First-principles data

vdW-DF2 predicts that CdScLaZn in I-4m2, #119 (keeping the MgLaScCd lattice) has a mean density of states in a window of roughly ±0.2 eV centred on EF of 1.408 states/eV per atom and a mean Fermi velocity ⟨vF⟩ of 2.351 10⁵ m/s.

DFT (LDA) gives Sr2LaCu in P4mm a mean density of states in a window of roughly ±0.2 eV centred on EF of 1.302 states/eV per atom.